Formula & Case & Functional & Remark & Calculated mean energy of the lowest minority-spin As p level in the gap (above the valence band edge) [eV] & Calculated bottom of the lowest minority-spin As p level in the gap (above the valence band edge) [eV] & Calculated top of the lowest minority-spin As p level in the gap (above the valence band edge) [eV] & Filling of the lowest minority-spin As p level in the gap [%] & Share on As of the lowest minority-spin As p level in the gap [%] \\
\hline
HfS$_{2}$, P-3m1 phase, with 2.08% of S replaced by As (6.2 × 10^20 cm^-3) & bulk layered material, ordered neutral dopants, lattice constants fixed at pristine r2SCAN+rVV10 values, SOC neglected & LAK on r2SCAN+rVV10 geometries & not checked against measurements; the valence band edge is ill-defined & 0.070 & 0.00 & 0.15 & 100 & 29 \\